Calculated properties

Fe2Na4Rb2O5 (P4_2/mnm) was studied in DFT-r2SCAN, where its largest spin moment on one atom equals 3.450 μB.

SrVBO4 (Ccc2) was studied in PBE+U, where its largest spin moment on one atom equals 1.910 μB.